{"compound": "ZnInGaO4", "space_group": "No. 160", "system": "Na(In), ordered model, q = -2, n_def = 1×10²⁰ cm⁻³, without phonon-carrier scattering", "method": "HSE06 (partly with r²SCAN force constants) + T-matrix and Boltzmann transport", "remark": "the same calculation in r2SCAN missed its lab check on dopants that give free carriers; the defect's scattering is probably a little low; the change in the bonds probably reaches beyond the atoms calculated; the real, disordered material conducts heat much less well", "mean phonon-defect scattering rate (0.5 THz) [ns⁻¹]": 0.037, "mean phonon-defect scattering rate (1 THz) [ns⁻¹]": 0.51, "mean phonon-defect scattering rate (1.5 THz) [ns⁻¹]": 2.2, "mean phonon-defect scattering rate (2 THz) [ns⁻¹]": 5.5, "mean phonon-defect scattering rate (3 THz) [ns⁻¹]": 51, "mean phonon-defect scattering rate (4 THz) [ns⁻¹]": 57}
{"compound": "amorphous SiO2 surface with OH at an areal density of 4.1 nm⁻²", "system": "C atom (in a molecule with no bond to the surface; bonded to 3 H and C; 0.5 Å below the adsorbate-free surface's top heavy atom) of intact adsorbed GaEt3, adsorbed at a surface density of 0.69 × 10¹⁴ per cm²", "method": "PBEsol ΔSCF on r²SCAN+rVV10 geometries", "remark": "not checked against measurements; one small patch, and a learned potential made the glass; the surface is metastable, as it has a lower form", "core-level C 1s binding-energy shift (relative to C bonded to 3 H and C in gaseous GaEt3) [eV]": -0.50}